{"compound": "beta-silicon nitride", "space_group": "#176", "system": "complex of Si-site P and Si-site Hf, q = -1, point group C1, approximately Cs", "method": "HSE06 at r2SCAN's lattice", "remark": "the structure may be metastable in r2SCAN", "smallest bond length r(P–N) at the defect centre [Å]": 1.621}